With optB88-vdW//r2SCAN+rVV10, we obtain for the reaction MoOCl4 → MoOCl3* + Cl* on bare TiC(100) slab (in-plane cell area 1.21 nm²) (remark: r2SCAN+rVV10 missed its lab check on barriers) an activation barrier from the adsorbed state of 0.61 eV and a TS energy relative to separated reactants of -3.06 eV.

With optB88-vdW//r2SCAN+rVV10, we obtain for the reaction Hf(NEtMe)4 → C12H31HfN4* + H* (by C-H scission; Hf(NEtMe)4 = tetrakis(ethylmethylamido)hafnium) on Ru(0001) at full monolayer H* coverage on fcc sites (in-plane cell area 1.01 nm²) (remark: r2SCAN+rVV10 missed its lab check on barriers; crowded by its periodic images) an activation barrier from the adsorbed state of 1.21 eV and a TS energy relative to separated reactants of -0.21 eV.

Calculations on the reaction Ru(C6H6)(chd) → Ru(C6H6)* + chd (Ru(C6H6)(chd) = (benzene)(1,3-cyclohexadiene)ruthenium) on hydroxylated monoclinic ZrO2(-111), with 4.5 bridging OH per nm² (1.33 nm² cell) with HSE06-D3(BJ)//r2SCAN+rVV10 (remark: r2SCAN+rVV10 missed its lab check on barriers; a lower path may exist) yield an activation barrier from the adsorbed state of 2.07 eV and a TS energy relative to separated reactants of 0.87 eV.

With optB88-vdW//r2SCAN+rVV10, we obtain for the reaction [C6H6N]* + MoCl5 → Cl* + [C6H6N]MoCl4 at a full inhibitor layer of aniline (bound by aniline + OH* → C6H6N* + H2O; 3.8 per nm²) on disordered RuO2 layer on Ru(0001), with 3.8 OH per nm² (a model of ruthenium's native oxide) (in-plane cell area 1.57 nm²) (remark: not checked against measurements; a structure isn't fully relaxed; from a constrained structure, not a true saddle; its electronic state is in doubt; one patch of a glass that a learned potential made; the adsorbed precursor is ionized, so this holds only at about one per cell) an activation barrier from the adsorbed state of 1.17 eV.

With rev-vdW-DF2//r2SCAN+rVV10, we obtain for the reaction C5H15N2Si* → CH3* + C4H12N2Si* at a full inhibitor layer of tris(dimethylamino)(methyl)silane (bound by SiMe(NMe2)3 → SiC5H15N2* + C2H6N*; 1.3 per nm²) on clean (110) facet of W (in-plane cell area 1.48 nm²) (remark: r2SCAN+rVV10 missed its lab check on layers' densities and losses; a higher saddle may lie on the way) a ΔE‡ of 1.13 eV.

With rev-vdW-DF2//r2SCAN+rVV10, we obtain for the reaction O-H* + Ru(tmm)(CO)3 → O-Ru(CO)3(tmm·H)* (Ru(tmm)(CO)3 = tricarbonyl(trimethylenemethane)ruthenium) on hydroxylated (0001) surface of hexagonal La2O3 with 10.0 OH groups per nm² (in-plane cell area 1.20 nm²) (remark: r2SCAN+rVV10 missed its lab check on barriers; includes a rearrangement of the surface; the saddle may be that of another motion; the slab has a lower form; the surface has many forms, and lower ones may exist) an activation barrier from the adsorbed state of 0.95 eV.

With rev-vdW-DF2//r2SCAN+rVV10, we obtain for the reaction InCp → In* + C5H5* (InCp = (cyclopentadienyl)indium) on amorphous HfO2 surface with an OH density of 6.7 nm⁻² (in-plane cell area 1.19 nm²) (remark: r2SCAN+rVV10 missed its lab check on barriers; one patch of a glass that a learned potential made) an activation barrier from the adsorbed state of 0.65 eV and a TS energy relative to separated reactants of -0.06 eV.

Calculations on the reaction Ru(dmbd)(CO)3 → Ru(dmbd)(CO)2* + CO (Ru(dmbd)(CO)3 = tricarbonyl(2,3-dimethylbutadiene)ruthenium) on amorphous Si2N2O functionalized with NH2 at 1.7/nm², OH at 3.4/nm² and NH at 3.4/nm² (in-plane cell area 1.18 nm²) with HSE06-D3(BJ)//r2SCAN+rVV10 (remark: r2SCAN+rVV10 missed its lab check on barriers; its edge-sharing tetrahedra may be unusually reactive; one patch of a glass that a learned potential made; the slab has a lower form) yield an activation barrier from the adsorbed state of 1.81 eV and a TS energy relative to separated reactants of 0.93 eV.